First-principles data

Crystal, Space group, Method, Formation energy per atom [eV per atom]
MgRu16Zn2Si, C2/m, r2SCAN, -0.01
LaAg3AlTa3O12, R-3c, r2SCAN, -2.54
NbTe2Se2, C2/c, r²SCAN+rVV10, -0.49
Li3Ga5N6, R3m, HSE06, -0.50